Calculated properties

Q: What does r²SCAN give for Ru diffusion along the coincidence interface of Cu(111) with Si-terminated 3C-SiC(111) (matched at 13:9 surface cells, rotated by 13.9°, SiC strained by -1.4% and -1.4%) (remark: this method missed its lab check; an idealized interface)?
A: The substitutional Ru energy relative to the most stable Ru site there is 0.00 eV.

Q: What does PBEsol give for Ru diffusion along the Σ5(310)[001] STGB in fcc Rh (remark: the same calculation in r2SCAN missed its lab check)?
A: The substitutional Ru energy relative to the most stable Ru site there is 0.00 eV, the energy of the Ru_Rh–v_Rh pair above the most favourable Ru configuration there is 1.55 eV and the E(Ru interstitial or interstitialcy) − E(most stable Ru state there) is 1.22 eV.